Simulation summary

| Crystal | Symmetry | Functional | Result |
|---|---|---|---|
| Sc4SiPSe2 | P2/m | r2SCAN | mean Bader charge on scandium atoms 1.65 e; mean Bader charge on silicon atoms -1.90 e; mean Bader charge on phosphorus atoms -1.86 e; mean Bader charge on selenium atoms -1.41 e |
| C6H5NO2S3 | P21/c | r2SCAN+rVV10 | mean Bader charge on carbon atoms 0.42 e; mean Bader charge on hydrogen atoms 0.05 e; mean Bader charge on oxygen atoms -1.20 e; mean Bader charge on nitrogen atoms -1.28 e; mean Bader charge on sulfur atoms 0.31 e |
| Ga3RhTi | Pm-3m | r2SCAN | mean Bader charge on titanium atoms 1.27 e; mean Bader charge on rhodium atoms -1.12 e; mean Bader charge on gallium atoms -0.05 e |
| NbCuCs2Se4 | Fddd | r2SCAN+rVV10 | mean Bader charge on cesium atoms 0.81 e; mean Bader charge on copper atoms 0.35 e; mean Bader charge on niobium atoms 1.64 e; mean Bader charge on selenium atoms -0.90 e |
| Sr4Hf3O10 | Cmce | r2SCAN | mean Bader charge on strontium atoms 1.61 e; mean Bader charge on hafnium atoms 2.67 e; mean Bader charge on oxygen atoms -1.45 e |
| Co2Ge | P4/nmm | r2SCAN | mean Bader charge on cobalt atoms 0.07 e; mean Bader charge on germanium atoms -0.14 e |
| ScYGeO5 | C2/c | r2SCAN | mean Bader charge on yttrium atoms 2.29 e; mean Bader charge on scandium atoms 2.13 e; mean Bader charge on germanium atoms 2.43 e; mean Bader charge on oxygen atoms -1.37 e |
| α-Co(dca)2 | - | r2SCAN | mean Bader charge on cobalt atoms 1.44 e; mean Bader charge on carbon atoms 1.77 e; mean Bader charge on nitrogen atoms -1.42 e |
| CrTi4Ge3 | I4/mcm | r2SCAN | mean Bader charge on titanium atoms 1.12 e; mean Bader charge on chromium atoms 0.33 e; mean Bader charge on germanium atoms -1.60 e |
| CaIrPt | Imma | r2SCAN | mean Bader charge on calcium atoms 1.40 e; mean Bader charge on iridium atoms -0.66 e; mean Bader charge on platinum atoms -0.74 e |
| ZnPtYb | Pnma | r2SCAN | mean Bader charge on ytterbium atoms 1.43 e; mean Bader charge on platinum atoms -1.59 e; mean Bader charge on zinc atoms 0.16 e |
| ThRbCsCl6 | P-31c | r2SCAN+rVV10 | mean Bader charge on cesium atoms 0.89 e; mean Bader charge on rubidium atoms 0.88 e; mean Bader charge on thorium atoms 2.63 e; mean Bader charge on chlorine atoms -0.73 e |
| Sr3Fr4F10 | I4/mmm | r2SCAN | mean Bader charge on francium atoms 0.92 e; mean Bader charge on strontium atoms 1.69 e; mean Bader charge on fluorine atoms -0.88 e |
| InMg | R-3m | r2SCAN | mean Bader charge on magnesium atoms 1.40 e; mean Bader charge on indium atoms -1.40 e |
| C35H33NO4S | P1 | r2SCAN+rVV10 | mean Bader charge on carbon atoms 0.04 e; mean Bader charge on hydrogen atoms 0.06 e; mean Bader charge on oxygen atoms -1.29 e; mean Bader charge on nitrogen atoms -1.40 e; mean Bader charge on sulfur atoms 3.17 e |
| Ir3Nd2Ge5 | Ibam | r2SCAN | mean Bader charge on neodymium atoms 1.63 e; mean Bader charge on iridium atoms -1.16 e; mean Bader charge on germanium atoms 0.05 e |